First-principles data

crystal  symmetry  system  method  result
TiMo2  Cmcm  -  r2SCAN  D(E) averaged from about 0.2 eV below to about 0.2 eV above E$_F$ 0.824 states/eV per atom
Be2SSe  P-4m2  -1% biaxial strain in the (100) plane  PET-OMAD-S+D3(BJ) (machine-learned potential)  V/N 14.8 Å³/atom